Within optB88-vdW//rev-vdW-DF2, SiF* + * → F* + Si* on Ir(100), with * a surface site (remark: the same calculation in rev-vdW-DF2 missed its lab check) is found to have a barrier height from the adsorbed reactant to the transition state of 2.30 eV.
the reaction Rh(C2H4)2(acac)* + O* → Rh(CH3C(O)CHC(CH2)O)(C2H4)2* + OH* on Rh(111) precovered with 7.6 O per nm² (1.57 nm² cell, acac: acetylacetonate) was studied in optB88-vdW//rev-vdW-DF2 (remark: the same calculation in rev-vdW-DF2 missed its lab check on clean surfaces' barriers; the layer has a lower arrangement that the search missed; the layer rearranges into a higher form than its reference, and a lower one may exist; the search may have missed a lower arrangement of the layer), where its Ea relative to separately adsorbed reactants equals 1.48 eV.